* otherwise H-covered 4H-SiC(000-1) with bilayer steps, reaction SiH2Cl2(g) → SiHCl2* + H* (dissociative adsorption; SiHCl2 goes to the Si atom and H to the C atom) at an atom of a step's edge and the lower terrace's nearest (bare Si and bare C), 2.62 nm² cell: r²SCAN+rVV10 length of the new Si-Si bond in the product 2.41 Å, length of the new H-C bond in the product 1.10 Å
* clean stepped Si(001)-2×1 with rebonded SB steps, reaction SiH4(g) → SiH3* + H* (dissociative adsorption) at two neighbouring rebonded atoms at a step's foot (bare Si and bare Si), surface cell area 4.73 nm²: r²SCAN+rVV10 (remark: a structure isn't fully relaxed; the steps were kept buckled, though a level form with spins is lower in some methods) length of the new Si-Si bond in the product 2.34 Å, length of the new H-Si bond in the product 1.49 Å